According to r2SCAN's bands fitted to HSE06's (with spin-orbit coupling), Cu2MgGeTe4 [I-42m] (temperature: 300, bands: hse06, doping: 19) has a band gap E_g used in the calculation (HSE06 including spin–orbit interaction, overlap counted as negative) of 0.79 eV.

At the r2SCAN's bands fitted to HSE06's (with spin-orbit coupling) level, CdI2-type SiS2 (temperature: 600, bands: hse06, doping: 19) shows a band gap E_g used in the calculation (HSE06 including spin–orbit interaction, overlap counted as negative) of 2.21 eV.